DFT results

Al2SbCl (space group P-6m2) / rev-vdW-DF2 / D_calc: 3.284 g/cm³ / mean nearest-neighbour distance: 2.641 Å / lattice parameter a: 3.511 Å / c-axis length: 20.01 Å / Al-site bond distance averaged over the first neighbor shell: 3.059 Å
trigonal Al4CHf8N3 (space group P-3m1) / r2SCAN / D_calc: 10.46 g/cm³ / mean nearest-neighbour distance: 2.412 Å / lattice parameter a: 3.197 Å / c-axis length: 28.50 Å / ⟨d_NN⟩ (Hf site, 3-fold coordination): 2.238 Å
tetragonal KNiO2 (space group I-42d) / PBE / D_calc: 3.497 g/cm³ / mean nearest-neighbour distance: 2.074 Å / lattice parameter a: 5.710 Å / ⟨d_NN⟩ (Ni site, 4-fold coordination): 1.843 Å
orthorhombic Ga2InP3 (space group Cmc21) / PBEsol / D_calc: 4.430 g/cm³ / mean nearest-neighbour distance: 2.384 Å / lattice parameter a: 11.80 Å / unit cell dimension b: 6.817 Å / c-axis length: 6.468 Å / ⟨d_NN⟩ (P site, 4-fold coordination): 2.418 Å
CoAg (space group P4/nmm) / PBE / D_calc: 9.563 g/cm³ / mean nearest-neighbour distance: 2.569 Å / lattice parameter a: 2.804 Å / c-axis length: 7.369 Å / ⟨d_NN⟩ (Co site, 14-fold coordination): 2.782 Å
cubic O3SrTi (space group Pm-3m), +2% (001) biaxial strain / PBEsol / D_calc: 5.008 g/cm³ / mean nearest-neighbour distance: 2.119 Å / shortest Sr nearest-neighbour distance: 2.767 Å / maximum first-shell bond length around strontium: 2.810 Å / perpendicular strain ε_⊥ along the (001) normal: -1.106 % [experiment: unstrained O3SrTi (Pm-3m): density 5.122 g/cm³ (293 K)]
orthorhombic Hf2KO6Ti (space group Amm2) / r2SCAN / D_calc: 6.585 g/cm³ / mean nearest-neighbour distance: 2.052 Å / lattice parameter a: 8.166 Å / unit cell dimension b: 5.649 Å / c-axis length: 5.903 Å / ⟨d_NN⟩ (Ti site, 11-fold coordination): 2.685 Å
β1-NiZn / PBEsol / D_calc: 8.947 g/cm³ / mean nearest-neighbour distance: 2.486 Å / lattice parameter a: 2.663 Å / c-axis length: 3.248 Å / ⟨d_NN⟩ (Ni site, 12-fold coordination): 2.545 Å [experiment: a = 2.73, c = 3.19 Å (L1_0)]
rhombohedral AuCGeNb (space group R3m) / PBE / D_calc: 8.671 g/cm³ / mean nearest-neighbour distance: 2.214 Å / lattice parameter a: 3.414 Å / c-axis length: 21.32 Å / Au-site bond distance averaged over the first neighbor shell: 2.154 Å
rhombohedral OZr3 (space group R32) / PBE / D_calc: 6.665 g/cm³ / mean nearest-neighbour distance: 2.273 Å / lattice parameter a: 5.654 Å / c-axis length: 31.28 Å / shortest interatomic distance involving Zr: 2.272 Å
fluorite-type Al2Au / PBEsol / D_calc: 7.711 g/cm³ / mean nearest-neighbour distance: 2.599 Å / lattice parameter a: 6.001 Å / ⟨d_NN⟩ (Al site, 4-fold coordination): 2.599 Å [experiment: density 7.5 g/cm³ (C1), a = 5.99 Å (C1 (fluorite or antifluorite type))]
trigonal BiGe2S5V (space group P3m1) / rVV10 / D_calc: 4.799 g/cm³ / mean nearest-neighbour distance: 2.638 Å / lattice parameter a: 3.847 Å / c-axis length: 15.27 Å / ⟨d_NN⟩ (Bi site, 6-fold coordination): 2.872 Å
cubic Br6K2Se (space group Fm-3m), -0.5% (001) biaxial strain / PBEsol / D_calc: 3.832 g/cm³ / mean nearest-neighbour distance: 2.803 Å / shortest Se nearest-neighbour distance: 2.563 Å / maximum first-shell bond length around selenium: 2.566 Å / perpendicular strain ε_⊥ along the (001) normal: 0.513 %
NbTa3O8 (space group P4/mmm) / PBE / D_calc: 10.09 g/cm³ / mean nearest-neighbour distance: 2.122 Å / lattice parameter a: 3.540 Å / c-axis length: 10.03 Å / ⟨d_NN⟩ (Nb site, 8-fold coordination): 2.224 Å
Ge3SSeTe (space group P3m1) / r2SCAN / D_calc: 5.245 g/cm³ / mean nearest-neighbour distance: 2.654 Å / lattice parameter a: 3.965 Å / c-axis length: 10.62 Å / ⟨d_NN⟩ (Ge site, 6-fold coordination): 2.916 Å
trigonal NbS7SeW3 (space group P3m1) / PBE+D3(BJ) / D_calc: 7.298 g/cm³ / mean nearest-neighbour distance: 2.432 Å / lattice parameter a: 3.204 Å / c-axis length: 24.26 Å / ⟨d_NN⟩ (Nb site, 6-fold coordination): 2.445 Å
trigonal GeSi11 (space group P3m1) / PBEsol / D_calc: 2.608 g/cm³ / mean nearest-neighbour distance: 2.355 Å / lattice parameter a: 3.855 Å / c-axis length: 18.88 Å / ⟨d_NN⟩ (Ge site, 4-fold coordination): 2.381 Å
trigonal HfO6TaZr (space group P-3m1), P-3m1 ordering, 33% unlike pairs / PBE / D_calc: 9.299 g/cm³ / mean nearest-neighbour distance: 2.177 Å / lattice parameter a: 3.579 Å / c-axis length: 17.60 Å
HgPbSe2 (space group P3m1) / PBEsol / D_calc: 7.048 g/cm³ / mean nearest-neighbour distance: 2.722 Å / lattice parameter a: 4.347 Å / c-axis length: 8.146 Å / ⟨d_NN⟩ (Pb site, 4-fold coordination): 2.949 Å
Li6NI3 (space group I4/m) / PBE / D_calc: 3.342 g/cm³ / mean nearest-neighbour distance: 2.235 Å / lattice parameter a: 6.734 Å / c-axis length: 9.565 Å / I-site bond distance averaged over the first neighbor shell: 2.978 Å
MoSiC2 (space group P3m1) / r2SCAN / D_calc: 5.347 g/cm³ / mean nearest-neighbour distance: 1.919 Å / lattice parameter a: 3.108 Å / c-axis length: 10.99 Å / ⟨d_NN⟩ (Mo site, 4-fold coordination): 2.037 Å
tetragonal PdRu (space group P4/mmm) / PBEsol / D_calc: 12.39 g/cm³ / mean nearest-neighbour distance: 2.671 Å / lattice parameter a: 2.671 Å / c-axis length: 3.898 Å / ⟨d_NN⟩ (Pd site, 12-fold coordination): 2.700 Å
In5BN6 (space group R3) / r2SCAN / D_calc: 6.884 g/cm³ / mean nearest-neighbour distance: 1.913 Å / lattice parameter a: 5.866 Å / c-axis length: 16.25 Å / ⟨d_NN⟩ (In site, 4-fold coordination): 2.171 Å
rhombohedral ordered PbS0.75Te0.25 (space group R-3m) / r2SCAN / D_calc: 7.659 g/cm³ / mean nearest-neighbour distance: 3.030 Å / lattice parameter a: 4.323 Å / c-axis length: 42.30 Å / ⟨d_NN⟩ (Pb site, 6-fold coordination): 3.058 Å